DFT results

film of ZrSi2 (010) on BaTiF6 (10-10) by r2SCAN+rVV10 with HSE06 band edges (remark: this method failed a lab check: a barrier's change between two metals on one substrate) → electron Schottky barrier 0.540 eV, hole Schottky barrier 6.10 eV